First-principles data

| compound | symmetry | method | result |
|---|---|---|---|
| AgSnSbSe3 | P21/m | HSE06 | calculated direct gap E_g^dir 1.14 eV; calculated electronic band gap E_g with SOC included 0.88 eV; calculated smallest same-k valence-to-conduction gap with SOC 1.08 eV |
| CdInO₅As | #15 | HSE06 | calculated direct gap E_g^dir 3.19 eV; calculated electronic band gap E_g with SOC included 3.17 eV |
| Ag₄TeF₁₀ | #87 | HSE06 | calculated direct gap E_g^dir 0.44 eV |
| M-type TaLuO₄ | - | GW (G0W0@r²SCAN) | calculated direct gap E_g^dir 6.49 eV; quasi-particle pole strength at the valence band top 0.78; CBM quasiparticle weight Z 0.82; calculated electronic band gap E_g with SOC included 6.30 eV; calculated smallest same-k valence-to-conduction gap with SOC 6.43 eV |
| MgTiO₄B | #26 | HSE06 | calculated direct gap E_g^dir 2.92 eV |
| NpI₂F | #160 | HSE06 | calculated direct gap E_g^dir 2.92 eV |
| HfBa₄N₄ | #2 | HSE06 | calculated direct gap E_g^dir 1.82 eV; calculated electronic band gap E_g with SOC included 1.82 eV; calculated smallest same-k valence-to-conduction gap with SOC 1.82 eV |
| C₂H₇N₇O₃ | #43 | r²SCAN+rVV10 | calculated direct gap E_g^dir 3.83 eV |